Calculated properties

Within r2SCAN+rVV10, Li2Mg3F8 (P43212) is found to have a crystallographic density D_x of 2.70 g cm⁻³, a decomposition energy (negative if stable) of 126 meV/atom and an E_coh of 4.75 eV/atom.
MgBe₂F₆ (C2/c) was studied in r2SCAN, where its crystallographic density D_x equals 2.33 g cm⁻³, its decomposition energy (negative if stable) equals 60 meV/atom and its E_coh equals 5.17 eV/atom.
Ba₅Ga₂ (Ibam) was studied in PBEsol, where its crystallographic density D_x equals 5.03 g cm⁻³, its decomposition energy (negative if stable) equals 33 meV/atom and its N(E_F) equals 0.40 per eV per atom.
Ba₂NbSi₂ (Ibam) was studied in r2SCAN+rVV10, where its crystallographic density D_x equals 4.39 g cm⁻³, its decomposition energy (negative if stable) equals 238 meV/atom, its E_coh equals 4.53 eV/atom and its N(E_F) equals 0.04 per eV per atom.
Zr2Cu2GeSi (I4mm) was studied in r2SCAN, where its crystallographic density D_x equals 7.12 g cm⁻³, its decomposition energy (negative if stable) equals 3 meV/atom, its E_coh equals 5.29 eV/atom and its N(E_F) equals 0.28 per eV per atom.
TiTaTe₄ (P2/m) was studied in r2SCAN+D4, where its crystallographic density D_x equals 7.35 g cm⁻³, its decomposition energy (negative if stable) equals 15 meV/atom and its N(E_F) equals 0.53 per eV per atom.
TaNb5Se8 (Pm) was studied in r2SCAN, where its crystallographic density D_x equals 6.89 g cm⁻³, its decomposition energy (negative if stable) equals -2 meV/atom, its E_coh equals 5.31 eV/atom and its N(E_F) equals 0.44 per eV per atom.
Cd₁₆Ge₁₅As₃₂Te (P4̄) was studied in HSEsol, where its crystallographic density D_x equals 5.60 g cm⁻³ and its decomposition energy (negative if stable) equals 47 meV/atom.
Sn₅Se₈ (R3̄m) was studied in r2SCAN+rVV10, where its crystallographic density D_x equals 5.74 g cm⁻³, its decomposition energy (negative if stable) equals 47 meV/atom, its E_coh equals 3.40 eV/atom and its N(E_F) equals 0.32 per eV per atom.
Li₈Ge₂TeSe₇ (Pmn2₁) was studied in r2SCAN+rVV10, where its crystallographic density D_x equals 3.52 g cm⁻³, its decomposition energy (negative if stable) equals 10 meV/atom and its E_coh equals 3.40 eV/atom.
Within r2SCAN, TiTaGe₄ (F222) is found to have a crystallographic density D_x of 8.96 g cm⁻³, a decomposition energy (negative if stable) of 61 meV/atom and a N(E_F) of 0.33 per eV per atom.
BaThSiO₅ (P2₁/c) was studied in r2SCAN, where its crystallographic density D_x equals 6.38 g cm⁻³, its decomposition energy (negative if stable) equals 111 meV/atom and its E_coh equals 6.84 eV/atom.
Si₂(CN₂)N₂ (Aea2) was studied in r2SCAN, where its crystallographic density D_x equals 2.23 g cm⁻³, its decomposition energy (negative if stable) equals 85 meV/atom and its E_coh equals 5.93 eV/atom.
MnAs₂ (Pa3̄) was studied in r2SCAN, where its crystallographic density D_x equals 6.10 g cm⁻³, its decomposition energy (negative if stable) equals 46 meV/atom, its E_coh equals 3.24 eV/atom and its N(E_F) equals 0.17 per eV per atom.
RbHf₅N₆ (P6₃/mmc) was studied in r2SCAN, where its crystallographic density D_x equals 11.33 g cm⁻³, its decomposition energy (negative if stable) equals 29 meV/atom, its E_coh equals 6.82 eV/atom and its N(E_F) equals 0.16 per eV per atom.
Mg5TeSe3S (R-3m) was studied in r2SCAN, where its crystallographic density D_x equals 4.10 g cm⁻³, its decomposition energy (negative if stable) equals 55 meV/atom and its E_coh equals 3.51 eV/atom.